Crystal & Case & Functional & Remark & Thermochemical threshold energy at 0 K [eV] \\
\hline
electron-induced dipolar dissociation of gaseous GeHI₂ into I⁻ and GeHI⁺ & - & PBE0-D3(BJ)//ωB97X-D3(BJ) & not checked against measurements & 7.45 \\
gas-phase EI fragmentation C₂H₃Cl + e⁻ → [CH₂CCl]⁺ + H + 2e⁻ & parent molecule: chloroethylene & CCSD(T)//ωB97X-D3(BJ) & - & 12.80 \\
gas-phase dissociative ionization e⁻ + Zr(vinyl)(OMe)3 → Zr(vinyl)(OMe)2 + OCH3⁺ (rearranged) + 2 e⁻ & - & PBE0-D3(BJ)//ωB97X-D3(BJ) & not checked against measurements & 12.09 \\
appearance of Br⁺ from gaseous InHBr under electron impact (co-products: InH + 2 e⁻) & - & PBE0-D3(BJ)//ωB97X-D3(BJ) & not checked against measurements & 14.06 \\
gas-phase dissociative electron attachment e⁻ + SnEt2Cl → SnEt2⁻ + Cl & - & B2GP-PLYP-D3(BJ)//ωB97X-D3(BJ) & not checked against measurements & 2.24 \\
gas-phase dissociative ionization e⁻ + Fe(CO)4(SMe2) → Fe(CO)3(SMe2)⁺ + CO + 2 e⁻ & - & r²SCAN-D4//ωB97X-D3(BJ) & not checked against measurements; the double hybrid and the other functionals disagree; a ground state's spin is unsure & 8.53 \\
appearance of O⁺ from gaseous SOF₃ under electron impact (co-products: SF₃ + 2 e⁻) & - & CCSD(T)//ωB97X-D3(BJ) & not checked against measurements & 17.49 \\
the gas-phase dissociative ionization e⁻ + SiHClBr → SiHBr + Cl⁺ + 2 e⁻ & - & B2GP-PLYP-D3(BJ)//ωB97X-D3(BJ) & not checked against measurements & 16.23 \\
dissociative attachment process e + GeBr₂I₂ → Br + GeBrI₂⁻ in the gas phase & - & B2GP-PLYP-D3(BJ)//ωB97X-D3(BJ) & not checked against measurements & -0.75 \\
the gas-phase dissociative electron attachment e⁻ + MgCl(NEt2) → Mg(NEt2)⁻ + Cl & - & r²SCAN-D4//ωB97X-D3(BJ) & not checked against measurements & 3.92 \\
gas-phase dissociative ionization e⁻ + SiMe2F → SiMeF + CH3⁺ + 2 e⁻ & - & CCSD(T)//ωB97X-D3(BJ) & not checked against measurements & 12.11 \\
the gas-phase dissociative ionization e⁻ + MoMe2 → MoMe + CH3⁺ + 2 e⁻ & - & B2GP-PLYP-D3(BJ)//ωB97X-D3(BJ) & not checked against measurements & 12.10 \\
IrH₂Cl + Cl⁻ channel of DEA to gaseous IrH₂Cl₂ & - & B2GP-PLYP-D3(BJ)//ωB97X-D3(BJ) & not checked against measurements & -0.11 \\
gas-phase dissociative electron attachment e⁻ + CMe4 → tBu + CH3⁻ & parent molecule: neopentane & r²SCAN-D4//ωB97X-D3(BJ) & not checked against measurements & 3.35 \\
gas-phase dissociative electron attachment e⁻ + GeCl2(NEtMe) → GeCl(NEtMe)⁻ + Cl & - & r²SCAN-D4//ωB97X-D3(BJ) & not checked against measurements & 1.60 \\
the gas-phase dissociative electron attachment e⁻ + Ru(dmae)2 → Ru(dmae)⁻ + dmae & dmae: 2-dimethylaminoethoxo & ωB97M-V//ωB97X-D3(BJ) & not checked against measurements; a ground state's spin is unsure & 4.73 \\